First-principles data

## Pu3PN3 in R-3
DFT-r2SCAN results
electrons per atom (filled shells, Pu 6d): 1.8
band centre from the valence band top (filled shells, Pu 6d): -3.12 eV
electrons per atom (filled shells, Pu 5f): 5.0
band centre from the valence band top (filled shells, Pu 5f): -1.36 eV
electrons per atom (filled shells, P 3p): 3.5
band centre from the valence band top (filled shells, P 3p): -1.71 eV

## trigonal strontium silver aluminum fluoride SrAgAlF6 in P-31c, trigonal
DFT-r2SCAN results
field gradient Vzz (Ag): 5.62 ×10²¹ V/m²
field gradient's asymmetry (Ag): 0.00
field gradient Vzz (Sr): 3.02 ×10²¹ V/m²
field gradient's asymmetry (Sr): 0.00
quadrupole coupling size (Sr): 22.3 MHz
highest NQR line (Sr): 3.71 MHz

## orthorhombic Ti3PO in Cmcm, orthorhombic
DFT-r2SCAN results
permittivity at 633 nm (ε1): -1.1
permittivity at 633 nm (ε2): 24

## cubic intermetallic LaScAgGa in F-43m, cubic
DFT-r2SCAN results
interband ε2 (3 eV): 17
interband ε2 (5 eV): 6.2

## triclinic C16H16N2O3S in P-1, triclinic
r²SCAN+rVV10 results
nearest neighbours (H–N): 1.02 Å
nearest neighbours (C–H): 1.08 Å
nearest neighbours (C–O): 1.23 Å
nearest neighbours (C–N): 1.33 Å
nearest neighbours (C–C): 1.38 Å
nearest neighbours (C–S): 1.68 Å

## monoclinic sodium strontium rhenium nitride NaSr2ReN4 in P2_1/m, monoclinic
r²SCAN shifted to the HSE06 gap results
onset of direct absorption at 1 per μm: 3.61 eV
calculated onset above band gap: 0.43 eV
onset of direct absorption at 10 per μm: 4.05 eV
direct absorption at 589 nm: 0.00 per μm
efficiency of an ideal solar cell 0.5 μm thick by direct absorption: 0.9 %

## triclinic TlCu2(SeO3)2 in P-1, triclinic
DFT-HSE06 results
sizes of the largest moments within atomic spheres (Cu): 0.39 μB

## Pd5CuZn2 in Pbam
DFT-r2SCAN results
colour CIELAB (L*): 81
colour CIELAB (a*): 0.00
colour CIELAB (b*): 2
colour CIELAB (C*): 2

## TiFeCuGa in F-43m
DFT-r2SCAN results
mean Bader basin volume (Ti): 10.0 Å³
mean Bader basin volume (Fe): 14.2 Å³
mean Bader basin volume (Cu): 13.8 Å³
mean Bader basin volume (Ga): 14.5 Å³

## tetragonal intermetallic HfNbFe2 in P4/mmm, tetragonal
DFT-r2SCAN results
permittivity at 633 nm (ε1): 5.4
permittivity at 633 nm (ε2): 28

## hexagonal rubidium potassium oxide Rb6KO4 in P6_3mc, hexagonal
r²SCAN+rVV10 results
mean Bader basin volume (Rb): 25.9 Å³
mean Bader basin volume (K): 17.7 Å³
mean Bader basin volume (O): 20.7 Å³

## trigonal cesium cerium copper arsenide CsCeCu2As2 in P-3m1, trigonal
DFT-r2SCAN results
net magnetic moment: 0.17 μB/atom